Computed values

With BLYP, we obtain for Ni2InSn (space group P-6m2) (remark: doubtful: it includes the strain energy of another functional's geometry) an energy of mixing from NiSn and NiIn in the P63/mmc structure of -1.738 meV/atom.